- RuIrNi2Al4 (R-3m), In substituting for Ir, 1 in 4: r²SCAN+SOC mean density of states in a window of roughly ±0.4 eV centred on EF 0.460 states/eV per atom
- Ag2SrGeS4 (I222, orthorhombic), substitutional Na impurity at the Ag site, 1 in every 8 substituted: HSE ΔE_sub -1.7 eV
- OsSbTe (P21/c, monoclinic), neutral Te on the Sb site, calculated in a cell of 36 atoms: HLE16 computed largest gap near EF 0.561 eV, computed energy gap between occupied and unoccupied states 0.000 eV
- Ru2MoZr3Si3 (Cm, monoclinic), neutral vacancy on the Zr sublattice (site 1 of 2), pure-element reservoirs, 27-atom supercell: HSE (remark: doubtful: it includes the strain energy of another functional's geometry) energy of formation 5.4 eV
- LiLa3Ti4O12 (Cm), neutral O vacancy (site 8 of 8), 40-atom cell, from the pure elements: HSE (remark: doubtful: it includes the strain energy of another functional's geometry) energy of formation 6.4 eV
- HfBa4O6 (R-3c, rhombohedral), substitutional Sr impurity at the Ba site (6-fold site), 1 in every 16 substituted: HSE computed largest gap near EF 4.590 eV, computed energy gap between occupied and unoccupied states 4.590 eV
- AlCr4V (F-43m, cubic), neutral vanadium on the Cr site, pure-element reservoirs, 24-atom supercell: LDA energy of formation 0.0 eV
- Hg7STe6 (I-4m2), V substituting for Hg (site 4 of 4), 1 in 14: GGA-PBEsol (remark: doubtful: the moment doesn't fit the electron count, so bands are partly filled on this k-mesh) M_tot per cell 2.778 Bohr magnetons, largest atomic spin magnetic moment 2.231 Bohr magnetons
- AlZr6O (R-3, rhombohedral): GGA-PBEsol E_form -0.8 eV per atom
- Pd2ZrSi2 (Cmc21, orthorhombic), neutral vacancy on the Si sublattice (5-fold site), calculated in a cell of 30 atoms: GGA-PBEsol mean density of states in a window of roughly ±0.4 eV centred on EF 0.467 states/eV per atom
- Ru8Si9Ge3 (C2): r²SCAN (remark: doubtful: the cell and its end members may not have kept one structure) enthalpy of mixing ΔH_mix from the P-4c2 end members Ru2Ge3 and Ru2Si3 19.94 meV atom⁻¹
- AgPbAsS3 (P21/c): rev-vdW-DF2 (remark: doubtful: it includes the strain energy of another functional's geometry) E_form -0.3 eV per atom